the reaction AlH(CH3)* → AlH* + CH3* on Al-terminated θ-CuAl2(001) was studied in harmonic transition-state theory on optB88-vdW//rev-vdW-DF2 (remark: the same calculation in rev-vdW-DF2 missed its lab check on barriers), where its base-10 logarithm of the forward reaction rate constant in s⁻¹ at 200 °C equals 6.3, its base-10 logarithm of the forward reaction rate constant in s⁻¹ at 300 °C equals 7.3, its base-10 logarithm of the forward reaction rate constant in s⁻¹ at 400 °C equals 8.0 and its log10 k_b (s⁻¹ per site, unit coverages) at 300 °C equals 8.7. Al(CH3)2I(a) → Al(CH3)I(a) + CH3(a) on the molybdenum (321) surface was studied in harmonic transition-state theory on RPBE//rev-vdW-DF2 (remark: the saddle is mainly another motion than the bond's breaking; a reactant or product has no intact minimum; further bonds break past the saddle), where its base-10 logarithm of the forward reaction rate constant in s⁻¹ at 200 °C equals 13.0, its base-10 logarithm of the forward reaction rate constant in s⁻¹ at 300 °C equals 13.1, its base-10 logarithm of the forward reaction rate constant in s⁻¹ at 400 °C equals 13.1 and its log10 of the reactive sticking probability at 300 °C equals 0.0.